Simulation summary

Ag2BrCl (R-3m) was studied in vdW-DF-cx, where its calculated bandgap equals 0.63 eV.
Within HSE06 hybrid DFT, CsPtI5 (C2/m, #12) is found to have a calculated bandgap of 1.02 eV.